Simulation summary

Sn3Ge2Si3 (space group P3m1)
functional: DFT-HSE06
DOS within ~0.2 eV of EF: 0.110 states/eV per atom

NbHfC2 (space group R3m)
functional: PBEsol+SOC
DOS within ~0.2 eV of EF: 0.511 states/eV per atom
avg. Fermi velocity vF: 3.023 10⁵ m/s

HfW3 (space group P4/mmm), on the lattice of HfNb3
functional: optB88-vdW
DOS within ~0.2 eV of EF: 0.987 states/eV per atom
avg. Fermi velocity vF: 4.894 10⁵ m/s

LaCuRhGe2 (space group I-4m2)
functional: DFT-HSE06
DOS within ~0.2 eV of EF: 0.518 states/eV per atom

CoMn2Ge (space group F-43m), biaxially strained by -2% in the (001) plane
functional: DFT-HSE06
remark: doubtful: the run may have ended in a false, metastable or unconverged electronic or spin state
DOS within ~0.2 eV of EF: 0.164 states/eV per atom
spin polarization near EF: 65.58 %
maximum local spin moment: 3.981 μ_B
strain energy: 1.935 meV atom⁻¹
half-trace of the in-plane stress tensor (compression negative): -0.733 GPa

Ca4TeSI2 (space group P2/m), on the lattice of Ba4TeSI2
functional: optB88-vdW
DOS within ~0.2 eV of EF: 0.594 states/eV per atom

CuIr2Ta (space group I4/mmm), biaxially strained by -1.6% in the (001) plane
functional: DFT-HSE06
DOS within ~0.2 eV of EF: 0.344 states/eV per atom
avg. Fermi velocity vF: 7.476 10⁵ m/s
strain energy: 5.809 meV atom⁻¹
half-trace of the in-plane stress tensor (compression negative): -4.222 GPa

PdRb2F5 (space group P4/mmm), biaxially strained by +1.2% in the (100) plane
functional: DFT-PBEsol
DOS within ~0.2 eV of EF: 0.070 states/eV per atom
strain energy: 1.331 meV atom⁻¹
half-trace of the in-plane stress tensor (compression negative): 0.895 GPa

InAg7 (space group Fm-3m)
functional: vdW-DF-C09
DOS within ~0.2 eV of EF: 0.199 states/eV per atom

YCaSe2 (space group R-3m)
functional: rVV10
DOS within ~0.2 eV of EF: 0.392 states/eV per atom
avg. Fermi velocity vF: 5.930 10⁵ m/s

Cd2OTe (space group P3m1), at p = 1 GPa
functional: DFT-HSE06
DOS within ~0.2 eV of EF: 0.163 states/eV per atom
avg. Fermi velocity vF: 3.772 10⁵ m/s

IrWGe (space group F-43m)
functional: DFT-r2SCAN
DOS within ~0.2 eV of EF: 0.751 states/eV per atom
avg. Fermi velocity vF: 3.683 10⁵ m/s
free-carrier plasma energy averaged over all directions: 4.702 eV
ρ0λ averaged over transport directions: 9.746 10⁻¹⁶ Ω m²

PtPdAl2 (space group Fm-3m)
functional: DFT-r2SCAN
DOS within ~0.2 eV of EF: 0.304 states/eV per atom
avg. Fermi velocity vF: 10.48 10⁵ m/s
free-carrier plasma energy averaged over all directions: 8.085 eV
ρ0λ averaged over transport directions: 8.325 10⁻¹⁶ Ω m²

InRh2Fe (space group P4/mmm)
functional: N12
DOS within ~0.2 eV of EF: 0.878 states/eV per atom
avg. Fermi velocity vF: 2.214 10⁵ m/s
spin polarization near EF: -73.85 %
Hill shear modulus: 53.00 GPa
modulus of elasticity (Hill average): 145.0 GPa
elastic stiffness c11: 210.8 GPa

WTaN2 (space group Pmn21)
functional: LAK
DOS within ~0.2 eV of EF: 0.458 states/eV per atom

AgZn2W (space group P4/mmm)
functional: AM05
DOS within ~0.2 eV of EF: 0.294 states/eV per atom

Ni2PdHfGe2 (space group P4mm), biaxially strained by +1% in the (001) plane
functional: DFT-r2SCAN
DOS within ~0.2 eV of EF: 0.928 states/eV per atom
free-carrier plasma energy averaged over all directions: 3.692 eV
Drude plasma frequency for light polarized in the basal plane: 4.032 eV
ρ0λ averaged over transport directions: 11.05 10⁻¹⁶ Ω m²
ρλ perpendicular to the c-axis: 9.591 10⁻¹⁶ Ω m²
bulk resistivity × MFP, c direction: 15.91 10⁻¹⁶ Ω m²

Au3Ag (space group Cmmm)
functional: MS-PBEl
DOS within ~0.2 eV of EF: 0.299 states/eV per atom
avg. Fermi velocity vF: 11.64 10⁵ m/s

Ga3La2Mg (space group P4/mmm)
functional: DFT-HSE06
DOS within ~0.2 eV of EF: 0.480 states/eV per atom
Hill shear modulus: 31.55 GPa
modulus of elasticity (Hill average): 79.29 GPa
elastic stiffness c11: 74.27 GPa
elastic stiffness c12: 40.05 GPa
elastic stiffness c13: 38.56 GPa

MoTa3 (space group Cmcm)
functional: vdW-DF-cx
DOS within ~0.2 eV of EF: 1.030 states/eV per atom

Ga2AgZr (space group P4/mmm), +3% equibiaxial strain in (001), other strain components zero
functional: DFT-r2SCAN
DOS within ~0.2 eV of EF: 0.342 states/eV per atom
avg. Fermi velocity vF: 6.660 10⁵ m/s
strain energy: 22.98 meV atom⁻¹
half-trace of the in-plane stress tensor (compression negative): 6.412 GPa

Al3MoY2 (space group R-3m), at the lattice parameters of Sc2MoAl3
functional: DFT-HSE06
DOS within ~0.2 eV of EF: 0.508 states/eV per atom

La2RuC (space group Immm)
functional: DFT-HSE06
DOS within ~0.2 eV of EF: 0.618 states/eV per atom
avg. Fermi velocity vF: 4.721 10⁵ m/s

IrCoLuGe2 (space group I-4m2), +1.5% equibiaxial strain in (001), other strain components zero
functional: DFT (LDA)
DOS within ~0.2 eV of EF: 0.561 states/eV per atom

Sn6SiC (space group P3m1)
functional: PBEsol+SOC
DOS within ~0.2 eV of EF: 0.280 states/eV per atom

Cr3Co (space group Pmmm)
functional: PBEsol+SOC
DOS within ~0.2 eV of EF: 1.147 states/eV per atom

NbCoMo4 (space group Cmmm), on the lattice of NbWMo4
functional: DFT-r2SCAN
DOS within ~0.2 eV of EF: 0.837 states/eV per atom
spin polarization near EF: 14.94 %
maximum local spin moment: 1.985 μ_B

PdRuSi2 (space group Pmc21)
functional: optB86b-vdW
DOS within ~0.2 eV of EF: 0.177 states/eV per atom

SbB3As4 (space group P-4m2)
functional: GFN1-xTB (tight binding)
DOS within ~0.2 eV of EF: 0.235 states/eV per atom

SnPb (space group Pmna)
functional: DFT (LDA)
DOS within ~0.2 eV of EF: 0.139 states/eV per atom

WZrN (space group Imma), at the lattice parameters of TiWN
functional: DFT-HSE06
DOS within ~0.2 eV of EF: 0.288 states/eV per atom

C54 TiSi2 (space group Fddd), +1.6% biaxial strain in the (100) plane, other dimensions held
functional: HSEsol
DOS within ~0.2 eV of EF: 0.299 states/eV per atom